SnSiO4 in P2, +2% biaxial strain in the (001) plane, other dimensions held
functional: PET-MAD-S 1.6+D3(BJ) (machine-learned potential)
E_strain: 2.010 meV per atom
avg. in-plane stress (+ = tension): 1.060 GPa